Simulation summary

formula; system; theory; remark; minimum H-bond length, adsorbate O-H···F (H···acceptor distance) [Å]; largest Δr(O–H) upon adsorption [Å]; largest Δr(C–O) upon adsorption [Å]; largest Δr(C–H) upon adsorption [Å]
MeOH adsorbed on fluorinated rutile GeO2(110), with 5.6 terminal F and 5.6 bridging F per nm²; coverage 0.93 per nm², intact; r2SCAN+rVV10; the gap nearly closes, so it's sensitive to the cell and method; 2.13; 0.004; 0.002; -0.001